Simulation summary

| formula | case | functional | shortest distance from the molecule's O to the surface's Ti [Å] | height of the precursor's Mo above the undisturbed layer's top heavy atom [Å] | net Bader charge of the adsorbed molecule [e] |
|---|---|---|---|---|---|
| bare TiN(100) surface | tricarbonyl(cycloheptatriene)molybdenum adsorbed on a full inhibitor layer of acetylacetone (enol) (bound by Hacac → C5H7O2* + ½ H2; 3.4 per nm²), less one molecule per cell,, 1.78 nm² of surface per supercell | r2SCAN+rVV10 | 2.20 | 0.3 | -0.60 |